Simulation summary

compound; case; theory; remark; result
3C-SiC (space group F-43m) doped with 1.5×10²¹ cm⁻³ Zn occupying 3.12% of the C sites; periodically doped with neutral impurities, r2SCAN cell parameters from before doping, excluding SOC; LAK on r2SCAN geometries; not checked against measurements; "conduction-band shift ΔEc relative to the undoped crystal, aligned at the host cores 0.067 eV; retained spectral weight at the conduction band minimum (CBM) 95 %; Zn character at the bottom of the conduction band 3.6 %; CBM spin splitting (minority − majority) 0.042 eV"
AlN (hexagonal, P63mc) with 2.78% As occupancy on the N site (1.3×10²¹ cm⁻³); periodically doped with neutral impurities, r2SCAN cell parameters from before doping, excluding SOC; DFT (r2SCAN); not checked against measurements; "conduction-band shift ΔEc relative to the undoped crystal, aligned at the host cores -0.018 eV; retained spectral weight at the conduction band minimum (CBM) 91 %; As character at the bottom of the conduction band 0.7 %"
4H-SiC (P63mc) with Pb on 6.25% of the Si sites (3.0×10²¹ cm⁻³); periodic array of neutral dopants, site beside 4 C (hexagonal), at the undoped r2SCAN lattice, site symmetry 3m, no spin-orbit coupling; HSE06 on r2SCAN geometries; "not checked against measurements; another form is close in energy, and other methods may prefer it"; "conduction-band shift ΔEc relative to the undoped crystal, aligned at the host cores 0.165 eV; retained spectral weight at the conduction band minimum (CBM) 92 %; Pb character at the bottom of the conduction band 4.7 %"
SiGe (F-43m) with Mn on 6.25% of the Ge sites (1.5×10²¹ cm⁻³); ordered alloy, periodic array of neutral dopants, at the undoped r2SCAN lattice, no spin-orbit coupling; HSE06 on r2SCAN geometries; "not checked against measurements; its carriers are neither clearly free nor bound"; "conduction-band shift ΔEc relative to the undoped crystal, aligned at the host cores 0.067 eV; retained spectral weight at the conduction band minimum (CBM) 82 %; Mn character at the bottom of the conduction band 13 %"